{"formula": "ThNBr", "sg": "P4/nmm", "case": "electrons", "xc": "r2SCAN with spin–orbit coupling", "thermoelectric power (TEP) at 300 K with doping of 1e+18 per cubic centimetre [μV/K]": -451, "thermoelectric power (TEP) at 300 K with doping of 1e+19 per cubic centimetre [μV/K]": -257, "thermoelectric power (TEP) at 300 K with doping of 1e+20 per cubic centimetre [μV/K]": -96, "thermoelectric power (TEP) at 300 K with doping of 1e+21 per cubic centimetre [μV/K]": -21}